DFT results

At the DFT (PBEsol) level, Na2Ga2Si3GeO12 (P1) shows an energy of formation of -2.38 eV per atom.
According to r2SCAN meta-GGA, rhombohedral ordered Hf$_{0.5}$Zr$_{0.5}$C (R$\bar{3}$m, rhombohedral) has a lattice constant a of 3.307 Å and a lattice constant c of 16.19 Å.